Task: estimate the r²SCAN result for the CaMg2Zn9(1 0 0) surface (C2/m, no. 12) (12.7 Å thick film).
Answer: density of states within about 0.2 eV of the Fermi level 0.298 states/eV per atom

Q: What does PBEsol+DMFT give for Ta2V (P4/mmm, no. 123)?
A: The largest lasting moment of a d shell in the paramagnet is 0.512 μB, the largest instantaneous moment of a d shell is 1.918 μB and the mass enhancement of the quasiparticles is 1.238.

Task: estimate the PBEsol result for the MgYPd(10-10) surface (P-62m, no. 189) (19.2 Å thick film).
Answer: density of states within about 0.2 eV of the Fermi level 0.815 states/eV per atom

Task: estimate the optB88-vdW result for a film, in (110) orientation, of ZrTiCoPd (~8 Å thick, indexed on the ordered crystal's axes, outermost Co replaced by Ir).
Answer: theoretical band gap 0.0 eV

Task: estimate the HSEsol result for the (10-11) surface of La2CuAl6Si4 (R-3m) (10.8 Å film).
Answer: density of states within about 0.2 eV of the Fermi level 0.264 states/eV per atom

Task: estimate the optPBE-vdW result for a neutral Pd-on-Ag antisite in ScPd2Ag (P4/mmm) (32-atom cell, from the pure elements).
Answer: formation energy -1.3 eV

Task: estimate the r2SCAN+SOC result for the Al4PAsSb2(11-20) surface (P3m1, no. 156) (10.3 Å thick film) (remark: doubtful: it includes the strain energy of another functional's geometry).
Answer: surface energy 0.6 J/m²

Q: What does PBEsol give for RbTe (P-62m)?
A: The theoretical widest gap near the Fermi level is 0.307 eV and the theoretical gap between filled and empty levels is 0.307 eV.